Simulation summary

low quartz (SiO2), nearest-neighbor C_O–H_i pair, 0 charge state, S = 1/2, symmetry close to C1
functional: HSE
total spin population on the C atoms: 0.78 electrons
total spin population on the H atoms: 0.07 electrons
total spin population on the O atoms: 0.11 electrons
total spin population on the Si atoms: 0.04 electrons

3C-SiC [F-43m], Cl on C's site, 3C polytype, charge +2, spin 1/2, about Td symmetry
functional: HSE
remark: the cell is far too small for this state
total spin population on the C atoms: 0.19 electrons
total spin population on the Cl atoms: 0.01 electrons
total spin population on the Si atoms: 0.80 electrons

diamond cubic Si [Fd-3m], C_i center, defect charge +1, electron spin 1/2, point symmetry close to C_2v
functional: DD-PBE0 on HSE06 geometries
total spin population on the C atoms: 0.47 electrons
total spin population on the Si atoms: 0.53 electrons

C [Fd-3m], nearest-neighbor V_C–H_i pair, -1 charge state, spin-1, near-C_3v symmetry
functional: r2SCAN on HSE06 geometries
total spin population on the C atoms: 1.92 electrons
total spin population on the H atoms: 0.09 electrons

m-ZrO2, C_i center, -1 charge state, S = 1/2, symmetry close to C1
functional: PBEsol on HSE06 geometries
remark: this charge is never the stable one
total spin population on the C atoms: 0.50 electrons
total spin population on the O atoms: 0.33 electrons
total spin population on the Zr atoms: 0.17 electrons

beta-Si3N4, nearest-neighbor C_N–H_i pair, defect charge -1, S = 1/2, N position (3 × Si, d_avg = 1.74 Å), ~Cs point symmetry
functional: PBEsol on HSE06 geometries
remark: this charge is never the stable one
total spin population on the C atoms: 0.02 electrons
total spin population on the H atoms: 0.01 electrons
total spin population on the N atoms: 0.36 electrons
total spin population on the Si atoms: 0.61 electrons

zincblende Si0.5Ge0.5 [F-43m], C_i center, chemically ordered alloy, defect charge +1, total spin 1/2, approximate point group C_2v
functional: PBEsol on HSE06 geometries
remark: sensitive to the k-mesh
total spin population on the C atoms: 0.20 electrons
total spin population on the Ge atoms: 0.42 electrons
total spin population on the Si atoms: 0.38 electrons

baddeleyite-type HfO2, C_O center, net charge -1, electron spin 1/2, host O site with 4 bonds to Hf averaging 2.20 Å, symmetry close to C1
functional: HSE
remark: this charge is never the stable one
total spin population on the C atoms: 0.69 electrons
total spin population on the Hf atoms: 0.12 electrons
total spin population on the O atoms: 0.18 electrons